Computed values

Task: estimate the r2SCAN ΔSCF on HSE06 geometries result for a Hf atom (bonded to 4 O at 1.95 to 2.09 Å and 2 F at 2.11 to 2.24 Å; bonded to the added F; 0.6 Å into the amorphous HfO2 from the interface) at an O vacancy with added 2 F (charge 0; 0.8 Å into the amorphous HfO2 from the interface) in a stack of amorphous SiO2 with an amorphous HfO2 overlayer (remark: atoms' shifts narrowly missed their lab check; one small model of the interface; includes a wider rearrangement of the stack; the frozen core made Hf's shifts 21% too large in test molecules).
Answer: core-level Hf 4f binding-energy shift (relative to the mean line inside the amorphous HfO2 without the defect) 0.61 eV

Q: What does HSE06 ΔSCF on r2SCAN geometries give for the barium–barium complex (Ba_{Hf}–Ba_{Hf}) in baddeleyite-type HfO2 (charge 0, on the O site with 3 Hf at 2.04 to 2.14 Å, atom: Hf with 8 O at 2.03 to 2.64 Å, 2.6 Å from the defect) (remark: such values missed their lab check, which had only other elements; the frozen core may make Hf's shifts 10 to 20% too large)?
A: The core-level Hf 4f binding-energy shift (relative to the perfect crystal) is -0.07 eV.